When CaRuGe (P4/nmm) is calculated with DFT-r2SCAN, the density ρ is 5.74 g/cm³, the decomposition energy ΔE_d (compound minus competing phases) is -46 meV per atom, the cohesive energy is 4.69 eV per atom and the DOS at the Fermi level is 0.33 per eV per atom.

When the (001) surface of Cs2LiScAs2 (P-4m2) is calculated with r²SCAN+rVV10, the VBM depth below vacuum is 1.45 eV.

We ran r²SCAN+rVV10 on MgZnBe3Se3S2 (Cmc21) and found that its volume per atom is 18.6 Å³ per atom.

When the (201) FeCoGe2 surface (P21) is calculated with DFT-r2SCAN, the E_surf is 1.27 J/m2.